First-principles data

The etch step (*O)2SiF2 + H2O(g) → (*O)SiF2(OH) + *OH (H2O breaking the Si-O back bond; once the site has reacted with 1 HF) on α-quartz SiO2(10-10) with a vicinal silanol density of 7.6 nm⁻² (simulation cell of 1.31 nm²) was studied in HSE06-D3(BJ)//r²SCAN+rVV10 (remark: not checked against measurements), where its E_ads = E(surface + reactant) − E(surface) − E(reactant) equals -0.67 eV and its ΔE (separated reactants → product) equals -0.35 eV.